With ωB97M-V//r²SCAN+rVV10, we obtain for the reaction [C4H10O3Si]H* + Hf(NMe2)4 → [C4H10O3Si]Hf(NMe2)3* + HNMe2 (Hf(NMe2)4 = tetrakis(dimethylamido)hafnium) at a full inhibitor layer of butyltrihydroxysilane (bound by Si(nBu)(OH)3 + NH2* → SiC4H11O3* + NH3; 3.4 per nm²) on NH$_{2}$/NH-terminated amorphous Si$_{3}$N$_{4}$ (4.3 NH$_{2}$/nm², 4.3 NH/nm²) (in-plane cell area 1.16 nm²) (remark: not checked against measurements; its edge-sharing tetrahedra may be unusually reactive; one patch of a glass that a learned potential made; the slab has a lower form) a transition-state energy (relative to the separated reactants) of -0.40 eV, an activation barrier (from the adsorbed state) of 0.53 eV, a reaction energy (from the separated reactants to the adsorbed products) of -1.62 eV and a reaction energy (from the separated reactants to the separated products) of -1.24 eV.

Calculations on the Ti-C pair (TiHf–CO) in baddeleyite-type hafnium dioxide (charge +2, at a 3-fold site of O, C1 symmetry, local vibrational mode: the only one) with PBEsol at r²SCAN's lattice (remark: its lab check passed, but had no case like this) yield a harmonic wavenumber of 898 cm-1.

With r²SCAN+rVV10, we obtain for 4-atom Co cluster on the TiN(111) surface terminated with a monolayer of NH substituting for the next N layer (most stable structure located, not reacted with the substrate) (remark: this method missed its lab check; an idealized termination) a binding energy per atom against isolated adatoms (positive if bound) of 0.20 eV, an energy to detach one atom as an isolated adatom of -0.23 eV and a binding energy per atom against free atoms (positive if bound) of 3.23 eV.

Calculations on the isolated neutral In–In diatomic system (lowest electronic state found, unrestricted calculation) with scalar-relativistic PBE0 (remark: unlike r2SCAN's) yield a net number of unpaired spins (0.5 Å apart) of 2.

Calculations on an Ru atom inserted into amorphous GeSe$_{2}$ (charge state q = -1, lowest-energy site per supercell, averaged over supercells) with DFT (r2SCAN) (remark: this method missed its lab check; a learned potential made the glass; the guest binds to a flaw of the glass in some cells; an electronic state is unsure) yield a distance from Ru to its nearest atom of 2.36 Å.

With rev-vdW-DF2//r²SCAN+rVV10, we obtain for H$_{2}$S adsorbate on a clean bixbyite In$_{2}$O$_{3}$(111) slab (molecular adsorption, coverage 0.56 nm⁻²) (remark: not checked against measurements; at best metastable, as a reacted form is lower in r2SCAN+rVV10) an adsorption energy (negative if bound) of -0.60 eV.

With PBE0-D3(BJ)//ωB97X-D3(BJ), we obtain for the gas-phase ion-pair formation e⁻ + Mo(NtBu)(OH)2 → Mo(OH)2⁻ + NtBu⁺ (rearranged) + e⁻ (remark: not checked against measurements; a ground state's spin is unsure) a thermochemical threshold energy at 0 K of 9.86 eV.

Calculations on CH$_{3}$C(N)NC(CH$_{2}$)CH$_{2}$O* on Cu(111) with RPBE//rev-vdW-DF2 (remark: the same calculation in rev-vdW-DF2 missed its lab check) yield a formation energy (against CH4(g), H2O(g), NH3(g) and H2(g)) of 9.63 eV.

Calculations on Hf on Zn's site in Zn2SnO4 [P4122] (on the 4a site with 6 O neighbours at a mean 2.13 Å, with the pure elements as reservoirs) with hybrid DFT (HSE06) (remark: a hybrid suits this metal reservoir poorly; not checked against measurements) yield a formation energy with Fermi level in mid gap of -6.41 eV, a most stable charge with Fermi level in mid gap of 2 e and a formation energy with Fermi level at valence band top (charge +2) of -9.74 eV.

Calculations on Ru on Al's site in AlSb [F-43m] (in the growth that favours it most, with chemical potentials relative to the elements of -1.3 eV for Ru and -0.48 eV for Al) with r²SCAN+rVV10 with HSE06 band edges (remark: not checked against measurements) yield a formation energy with Fermi level at valence band top (charge +1) of 2.77 eV, a formation energy with Fermi level at valence band top (charge 0) of 3.46 eV, a formation energy with Fermi level at valence band top (charge -1) of 4.73 eV, a formation energy with Fermi level at valence band top (charge -2) of 6.08 eV, a formation energy with Fermi level at valence band top (charge -3) of 8.37 eV and a formation energy with Fermi level in mid gap of 3.46 eV.

Calculations on the band of the bend of SiH bonded to Cl and two Si (the higher in wavenumber of 2 such; one mode per cell) at the reacting site before the step Cl* + H* → HCl(g) (with one atom from each of two neighbouring top atoms that aren't dimerised (SiH-Cl and SiH-H); each site atom also has an outer H) on otherwise H-passivated Si(001)-(2×1) surface (2.4 nm² per periodic cell) with DFT-PBEsol (remark: not checked against measurements; rough, from few k-points) yield an infrared intensity (per cell, summed over both in-plane directions) of 2.6 km/mol.

Calculations on adsorbed CN on the Co/Si-terminated (100) surface of CoSi (slab cell with a surface area of 1.17 nm²) with r²SCAN+rVV10//rev-vdW-DF2 (remark: not checked against measurements; the surface itself rearranges; at best metastable in rev-vdW-DF2; the slab's lower magnetic state isn't used) yield a mean formation energy per adsorbate (12.8 per nm², against CH4(g), NH3(g) and H2(g)) of 3.41 eV.

Calculations on tetragonal (P42/nmc) HfO2 with Be on 9.38% of the cation sites and compensating vacancies on 4.69% of the O sites (stress-free, one quasi-random Hf29Be3O61 cell) with DFT (r2SCAN) (remark: not checked against measurements; the tetragonal cell is distorted, and is tetragonal only on average) yield a mean optical permittivity of 4.44.

With r²SCAN-D4//ωB97M-V, we obtain for the gas-phase reaction La(NEtMe)3 + H2O → La(NEtMe)2(OH) + HNEtMe (remark: not checked against measurements; the saddle lies below the separated products; the reactants first form a complex; the barrier from the reactants' complex may be much higher) an activation enthalpy at 298 K (one step, from separated reactants) of -82.0 kJ/mol.

With DFT (r2SCAN), we obtain for a Zn atom (bonded to 4 O; 3.47 Å from the defect) at an O vacancy holding one H (charge +1; as H on metal; the missing O was bonded to 2 In and 1 Zn; nearest metals Zn at 1.8 Å, In at 2.0 Å, In at 2.3 Å, In at 3.3 Å and Zn at 3.5 Å) in In-Ga-Zn oxide (amorphous, 2:1:3 metal atomic ratio) (remark: not checked against measurements; a learned potential made the glass; without the cell's charged background, about 0.2 eV higher per unit of positive charge; with the core hole its sign may differ) an initial-state Zn 1s binding-energy shift (relative to its element's mean in the defect-free film) of 0.19 eV and an initial-state Zn 1s binding-energy shift (relative to the same atom without the defect) of 0.07 eV.

With scalar-relativistic r²SCAN, we obtain for an isolated neutral C–Ba atom pair (state: lowest found, ratio: interaction energy / unscreened nuclear repulsion energy) (remark: not checked against measurements) a screening function (1 Å apart) of 0.0128, a screening function (1.1 Å apart) of 0.00860, a screening function (1.2 Å apart) of 0.00556, a screening function (1.3 Å apart) of 0.00343, a screening function (1.4 Å apart) of 0.00195 and a screening function (1.5 Å apart) of 0.000911.

With DFT (r2SCAN), we obtain for $\mathrm{S_{i}}$ migration in titanium disilicide (TiSi$_{2}$) [Fddd] (between jumps S replaces a lattice Si and forces it out, taken at the rate-limiting saddle for 3D migration, where S adjoins 4 Si and 5 Ti and host Si lies off the regular sites) a shortest S-Si distance of 2.27 Å, a shortest S-Ti distance of 2.42 Å, a distance of S from the nearest ideal Si site (a vacated one) of 1.36 Å and a length of S's hop of 1.84 Å.

With scalar-relativistic r²SCAN, we obtain for an isolated pair of neutral B and Rb atoms (lowest electronic state found, relative to the separate atoms) (remark: not checked against measurements) an interaction energy (0.4 Å apart) of 810.1 eV, an interaction energy (0.45 Å apart) of 589.2 eV, an interaction energy (0.5 Å apart) of 438.9 eV, an interaction energy (0.6 Å apart) of 260.5 eV, an interaction energy (0.7 Å apart) of 165.2 eV and an interaction energy (0.8 Å apart) of 107.4 eV.

With r²SCAN ΔSCF on r²SCAN+rVV10 geometries, we obtain for a C atom (in C6H16HfN2; bonded to 3 H and N; one of 2 alike) of the adsorbed product of the step O-H* + O-Hf(NEtMe)3* → (O)2Hf(NEtMe)2* + HNEtMe (earlier: Hf(NEtMe)4 binds at O-H and loses NEtMe as HNEtMe) on α-cristobalite SiO2(101) with 4.9 single silanols per nm² (coverage 0.61 per nm²) (remark: not checked against measurements; the product may have lower forms) a core-level C 1s binding-energy shift (relative to C bonded to 3 H and N in gaseous Hf(NEtMe)4) of 0.48 eV, an initial-state part of the C 1s shift (relative to C bonded to 3 H and N in gaseous Hf(NEtMe)4) of 0.79 eV and a final-state (screening) part of the C 1s shift (relative to C bonded to 3 H and N in gaseous Hf(NEtMe)4) of -0.31 eV.

Calculations on a H interstitial ($\mathrm{H_{i}}$) in wurtzite aluminium nitride (charge 0, spin 1/2, about C3v symmetry, nucleus: N with 4 Al at 1.88 to 1.92 Å and 1 H at 2.11 Å, 2.11 Å from the atom with the most spin, mean of 3 alike) with DD-PBE0 on HSE06 geometries (remark: this charge is never the stable one) yield an isotropic ¹⁴N hyperfine coupling a of 12.9 MHz, an axial ¹⁴N hyperfine coupling b (A∥ = a + 2b) of 3.56 MHz, a quadrupole coupling eQVzz/h of ¹⁴N of 0.20 MHz and a net spin on the atom (in its Voronoi cell) of 0.064 electrons.

Calculations on an O atom (bonded to 3 Ga; 2.19 Å from the defect) at an O vacancy holding one H (charge -1; as H on metal; the missing O was bonded to 3 Ga; nearest metals Ga at 1.1 Å, Ga at 1.6 Å, Ga at 2.5 Å, Ga at 3.1 Å and Ga at 3.4 Å) in Ga$_{2}$O$_{3}$ with an amorphous structure with DFT (r2SCAN) (remark: not checked against measurements; a learned potential made the glass; metals trap two of the electrons, and in HSE06 such forms are almost never as stable as charge +1; without the cell's charged background, about 0.2 eV higher per unit of positive charge; with the core hole its sign may differ) yield an initial-state O 1s binding-energy shift (relative to its element's mean in the defect-free film) of -0.02 eV and an initial-state O 1s binding-energy shift (relative to the same atom without the defect) of 0.00 eV.

Calculations on Zr on B's site in zinc-blende BP [F-43m] with r²SCAN with HSE06 band edges (remark: less sure for a partly filled d or f shell; this method missed its lab check) yield a transition level above valence band (+1/0) of 1.72 eV and a transition level below conduction band (+1/0) of 0.24 eV.

Calculations on the reaction cyclo[C(CHC)CHCHCHCH]* → CHCHCHC(CH)CHC* on Ru(0001) precovered with 3.9 O per nm² (slab cell with a surface area of 1.02 nm²) with harmonic transition-state theory on RPBE//rev-vdW-DF2 (remark: the layer rearranges into a higher form than its reference, and a lower one may exist) yield a log10 of the forward rate constant in s⁻¹ (200 °C) of 0.9, a log10 of the forward rate constant in s⁻¹ (300 °C) of 3.0, a log10 of the forward rate constant in s⁻¹ (400 °C) of 4.5 and a log10 of the backward rate constant in s⁻¹ (300 °C) of 9.0.

Calculations on an adatom of F on free-standing monolayer 1T-ZrS2 with rev-vdW-DF2 yield a most stable charge with Fermi level in mid gap of -1 e.